Calculated properties

near-interface carbon interstitial in SiO2/4H-SiC(11-20), 1.3 Å into the amorphous SiO2 from interface 2, bonded to 1 C + 1 H + 1 O + 1 Si at charge +2, bonded to 1 O + 2 Si at charge -2 | HSE06 hybrid DFT (remark: one site in one model) | integrated spin density in charge state -1 1 μB | shortest bond length of the C atom, to O, charge state -1 1.336 Å | IAO charge on the carbon atom (q = -1) -0.45 e | maximum on-site spin moment from Hirshfeld partitioning, on C, charge state -1 0.44 μB